Simulation summary

When (CH3)3CN-precovered Mo(110) (2.9 (CH3)3CN per nm²) with adsorbed NH3 (1.75 nm² surface supercell) is calculated with r2SCAN+rVV10//rev-vdW-DF2 (remark: the same calculation in rev-vdW-DF2 missed its lab check on clean surfaces; the clean surface's cell may differ in width), the adsorption energy relative to that on the clean surface (positive = destabilized) is 0.33 eV.